First-principles data

ZrSe2 (P63mc) by r2SCAN + SOC → valence spin splitting 0.00 meV, conduction spin splitting 0.00 meV
LiNa₃S₆Th₂ (C2/m) by r2SCAN + SOC → valence spin splitting 0.00 meV, valence spin splitting coefficient α 0.00 eV Å, conduction spin splitting 0.00 meV, conduction spin splitting coefficient α 0.00 eV Å
S₂Sr₃Te (Immm) by r2SCAN + SOC → valence spin splitting 0.00 meV, valence spin splitting coefficient α 0.00 eV Å, conduction spin splitting 0.00 meV, conduction spin splitting coefficient α 0.00 eV Å
ORb₆Se₂ (P3̄m1) by r2SCAN + SOC → valence spin splitting 0.00 meV, valence spin splitting coefficient α 0.00 eV Å, conduction spin splitting 0.00 meV, conduction spin splitting coefficient α 0.00 eV Å
O₆Sr₂TeZn (C2/m) by r2SCAN + SOC → valence spin splitting 0.00 meV, valence spin splitting coefficient α 0.00 eV Å, conduction spin splitting 0.00 meV, conduction spin splitting coefficient α 0.00 eV Å
BrFr₃H₂ (P3̄m1) by r2SCAN + SOC → valence spin splitting 0.00 meV, valence spin splitting coefficient α 0.00 eV Å, conduction spin splitting 0.00 meV, conduction spin splitting coefficient α 0.00 eV Å
C₁₆H₁₄N₂O₃S (P1̄) by r2SCAN + SOC → valence spin splitting 0.00 meV, valence spin splitting coefficient α 0.00 eV Å, conduction spin splitting 0.00 meV, conduction spin splitting coefficient α 0.00 eV Å
S₆Sr₃U (R3̄c) by r2SCAN + SOC → valence spin splitting 0.00 meV, valence spin splitting coefficient α 0.00 eV Å, conduction spin splitting 0.00 meV, conduction spin splitting coefficient α 0.00 eV Å
C₁₆H₁₁Cl₂NO₄ (P1̄) by r2SCAN + SOC → valence spin splitting 0.00 meV, valence spin splitting coefficient α 0.00 eV Å, conduction spin splitting 0.00 meV, conduction spin splitting coefficient α 0.00 eV Å
C36H44 (P-1) by r2SCAN + SOC → valence spin splitting 0.00 meV, valence spin splitting coefficient α 0.00 eV Å, conduction spin splitting 0.00 meV, conduction spin splitting coefficient α 0.00 eV Å
CsCu₃S₅Sc₂ (Cmcm) by r2SCAN + SOC → valence spin splitting 0.00 meV, valence spin splitting coefficient α 0.00 eV Å, conduction spin splitting 0.00 meV, conduction spin splitting coefficient α 0.00 eV Å
Na3YBr6 (P21/c) by r2SCAN + SOC → valence spin splitting 0.00 meV, valence spin splitting coefficient α 0.00 eV Å, conduction spin splitting 0.00 meV, conduction spin splitting coefficient α 0.00 eV Å